Task: estimate the optB86b-vdW result for B2 TaRu [Pm3̄m, No. 221].
Answer: density of states within about 0.2 eV of the Fermi energy 1.528 states/eV per atom and average electron speed at the Fermi level 3.408 10⁵ m/s